crystal, case, theory, remark, stable charge from the valence band maximum to the conduction band minimum of Si0.5Ge0.5 [e]
Ge on Si's site near the interface of pseudomorphic Si0.5Ge0.5 on Si(001), "2.0 Å into the Si from interface 1, at a site bonded to 4 Si", hybrid DFT (HSE06), one site in one model; shallow levels aren't counted, 0.00
regular Si-Si bond with added NH near the interface of SiO2 on Si0.5Ge0.5(001) strained to Si, 1.6 angstroms inside the Si0.5Ge0.5 from interface 1, HISS, one site in one model; shallow levels aren't counted; a lower structure may be missing, 0.00
"a Si dangling bond (backed by one Ge, one O and one Si) with B in place of the Si near the interface of HfO2/SiO2 on Si0.5Ge0.5(001) strained to Si", "0.6 Å into the Si0.5Ge0.5 from interface 1, the upper (001) face of Si0.5Ge0.5 against SiO2", hybrid DFT (HSE06), one site in one model; shallow levels aren't counted, 0.00